Simulation summary

formula, space group, case, theory, remark, result
AgNi2AlTe4, I-42m, lattice fixed to that of AgZn2AlTe4, vdW-DF-cx, -, electronic DOS in a window of about ±0.2 eV centered on the Fermi energy 0.804 states/eV per atom
Zr2TiMoN4, P2/m, -, PBEsol, -, electronic DOS in a window of about ±0.2 eV centered on the Fermi energy 0.347 states/eV per atom
tetragonal dichromium boride, -, +1% (001) biaxial strain, WC, -, electronic DOS in a window of about ±0.2 eV centered on the Fermi energy 0.921 states/eV per atom
MoCoGaC, P-3m1, -, PBEsol, -, electronic DOS in a window of about ±0.2 eV centered on the Fermi energy 0.413 states/eV per atom; VRH shear modulus G 97.37 GPa; Young's modulus (Voigt–Reuss–Hill average) 252.1 GPa; elastic modulus C11 323.1 GPa; elastic modulus C12 97.62 GPa; elastic modulus C13 172.3 GPa
Sr6In2O, Fm-3m, under uniaxial strain of -1% in the [111] direction, HSE12s, -, electronic DOS in a window of about ±0.2 eV centered on the Fermi energy 1.042 states/eV per atom; strain-induced change in total energy 0.558 meV per atom; applied uniaxial stress (σ > 0 for tension) -0.537 GPa
FeCo6Pd, Pmm2, -, HISS, -, electronic DOS in a window of about ±0.2 eV centered on the Fermi energy 0.206 states/eV per atom; near-EF spin polarization 2.16 %; largest on-site spin moment 3.339 μB
NbW2AgAl5, C2, +0.5% (100) biaxial strain, PBEsol, doubtful: it relaxed to a cell whose proportions differ from the given one's by over 8%, electronic DOS in a window of about ±0.2 eV centered on the Fermi energy 0.539 states/eV per atom; strain-induced change in total energy 0.413 meV per atom; average in-plane stress (tensile positive) 0.880 GPa
Ti2HfMoC4, C2/m, "(001) biaxial strain, ε∥ = +1.5%, ε⊥ = 0", HSE06, -, electronic DOS in a window of about ±0.2 eV centered on the Fermi energy 0.272 states/eV per atom; strain-induced change in total energy 10.42 meV per atom; average in-plane stress (tensile positive) 10.10 GPa
Sc4RhCu2In, R-3m, +1.5% shear strain between [0001] and [1-100], r2SCAN, -, electronic DOS in a window of about ±0.2 eV centered on the Fermi energy 0.606 states/eV per atom; strain-induced change in total energy 0.506 meV per atom; shear stress σs 0.582 GPa
TaCo3, P63/mmc, -, r2SCAN, -, electronic DOS in a window of about ±0.2 eV centered on the Fermi energy 0.802 states/eV per atom; VRH shear modulus G 140.4 GPa; Young's modulus (Voigt–Reuss–Hill average) 359.8 GPa; elastic modulus C11 466.4 GPa; elastic modulus C12 194.0 GPa; elastic modulus C13 155.8 GPa
YCu2GeP, I4mm, -, OFR2, -, electronic DOS in a window of about ±0.2 eV centered on the Fermi energy 0.465 states/eV per atom
AuSnBi, R-3m, -, r2SCAN-L, -, electronic DOS in a window of about ±0.2 eV centered on the Fermi energy 0.462 states/eV per atom
Nb6ZnBi2, P-62m, -, mBEEF, -, electronic DOS in a window of about ±0.2 eV centered on the Fermi energy 0.650 states/eV per atom
Mn2RhAuSb2, P-4m2, -, PBEsol+SOC, -, electronic DOS in a window of about ±0.2 eV centered on the Fermi energy 0.312 states/eV per atom; largest on-site spin moment 3.813 μB; highest atom-resolved orbital moment mL in absolute value 0.029 μB
Au5NiSb, P4/mmm, on the lattice of Au5NiAs, PBEsol, -, electronic DOS in a window of about ±0.2 eV centered on the Fermi energy 0.472 states/eV per atom; VRH shear modulus G 34.62 GPa; Young's modulus (Voigt–Reuss–Hill average) 97.49 GPa; elastic modulus C11 208.6 GPa; elastic modulus C12 143.3 GPa; elastic modulus C13 171.0 GPa
Hf5C4O, R-3m, under uniaxial strain of -1% in the [11-20] direction, HSE06, -, electronic DOS in a window of about ±0.2 eV centered on the Fermi energy 0.236 states/eV per atom
Au4MnTe4, I-42m, -, r2SCAN+rVV10, -, electronic DOS in a window of about ±0.2 eV centered on the Fermi energy 0.414 states/eV per atom; near-EF spin polarization 21.71 %; largest on-site spin moment 4.343 μB
CsDyO2, R-3m, -, r2SCAN, "doubtful: the average over energy may be far from the value at the Fermi level itself, and can even change the other way", electronic DOS in a window of about ±0.2 eV centered on the Fermi energy 1.108 states/eV per atom
ordered Zn0.25Cd0.75Te, Pm-3m, -, WC, -, electronic DOS in a window of about ±0.2 eV centered on the Fermi energy 0.582 states/eV per atom
AgInSe2, R-3m, -, LDA, -, electronic DOS in a window of about ±0.2 eV centered on the Fermi energy 0.363 states/eV per atom; Fermi velocity averaged over the Fermi surface 4.249 10⁵ m/s
ErLi2Au3, P4/mmm, -, PBEsol, "not the ground state; doubtful: the run may have ended in a false, metastable or unconverged electronic or spin state", electronic DOS in a window of about ±0.2 eV centered on the Fermi energy 1.617 states/eV per atom; near-EF spin polarization -80.64 %
La3Cu2Cd4, C2/m, -, HSE12, -, electronic DOS in a window of about ±0.2 eV centered on the Fermi energy 0.591 states/eV per atom
BePb3S4, P-43m, -, PBEsol, -, electronic DOS in a window of about ±0.2 eV centered on the Fermi energy 0.093 states/eV per atom
Ti2InAl, P4/mmm, +1.6% biaxial strain in the (100) plane, LDA, -, electronic DOS in a window of about ±0.2 eV centered on the Fermi energy 0.865 states/eV per atom; Fermi velocity averaged over the Fermi surface 3.042 10⁵ m/s; strain-induced change in total energy 6.103 meV per atom; average in-plane stress (tensile positive) 3.549 GPa
Pt4GeTe5, R-3m, +1.2% biaxial strain in the (11-20) plane, r2SCAN, -, electronic DOS in a window of about ±0.2 eV centered on the Fermi energy 0.464 states/eV per atom; strain-induced change in total energy 3.208 meV per atom; average in-plane stress (tensile positive) 1.892 GPa
TaPtSi, F-43m, -, vdW-DF-cx, -, electronic DOS in a window of about ±0.2 eV centered on the Fermi energy 1.219 states/eV per atom; Fermi velocity averaged over the Fermi surface 2.624 10⁵ m/s; total energy with respect to the Pnma structure 444.2 meV per atom
CuAgIrBr6, R3, -2.4% (0001) biaxial strain, rVV10, -, electronic DOS in a window of about ±0.2 eV centered on the Fermi energy 0.866 states/eV per atom; strain-induced change in total energy 6.880 meV per atom; average in-plane stress (tensile positive) -1.829 GPa
HgFeRh4Al2, P4/mmm, -, r2SCAN, -, electronic DOS in a window of about ±0.2 eV centered on the Fermi energy 0.205 states/eV per atom; near-EF spin polarization -19.14 %; VRH shear modulus G 83.85 GPa; Young's modulus (Voigt–Reuss–Hill average) 221.0 GPa; elastic modulus C11 318.2 GPa; elastic modulus C12 124.9 GPa
Ni2Se, Cmcm, under uniaxial strain of -2% in the [001] direction, rVV10, -, electronic DOS in a window of about ±0.2 eV centered on the Fermi energy 1.189 states/eV per atom; strain-induced change in total energy 1.686 meV per atom; applied uniaxial stress (σ > 0 for tension) -1.762 GPa
RuAuP, F-43m, -, WC, -, electronic DOS in a window of about ±0.2 eV centered on the Fermi energy 0.580 states/eV per atom; Fermi velocity averaged over the Fermi surface 4.486 10⁵ m/s
Mn3Al2Si, Cmmm, -, LDA (VWN), -, electronic DOS in a window of about ±0.2 eV centered on the Fermi energy 0.627 states/eV per atom; near-EF spin polarization -39.85 %; largest on-site spin moment 1.971 μB
Ti6CoPt, I4/mmm, -, HSE06, -, electronic DOS in a window of about ±0.2 eV centered on the Fermi energy 0.835 states/eV per atom